Computed values

| formula | symmetry | case | functional | result |
|---|---|---|---|---|
| Y2WC2 | C2/c | - | r²SCAN | mass density 7.72 g/cc; cohesion energy 6.70 eV/atom; density of states at the Fermi level 0.46 per eV per atom |
| RbBa4TaNb12O22 | I4mm | - | r²SCAN | bulk modulus B 160 GPa |
| NiMn3Mo2N6 | R-3m | - | r²SCAN | mass density 7.26 g/cc; energy above the convex hull of competing phases 19 meV/atom; cohesion energy 5.04 eV/atom; density of states at the Fermi level 0.13 per eV per atom |
| Mg5RhPd5Pb | P4/mmm | - | r²SCAN | enthalpy of formation -0.59 eV/atom |
| Cd3Se2S | Cc | (010) surface | r2SCAN+rVV10 | E_vac − E_VBM 6.04 eV |
| Ba2SrH4Cl2 | I4/mmm | - | DD-RSH-CAM with spin-orbit coupling | theoretical lowest direct band-to-band transition energy minus band gap in DD-RSH-CAM 0.51 eV |
| YZrCu2As3 | R3m | - | r²SCAN | magnetic moment per atom 0.00 μB/atom |
| BaSrCaH4Cl2 | I4mm | (001) surface | r²SCAN | surface energy per unit area 0.19 J/m² |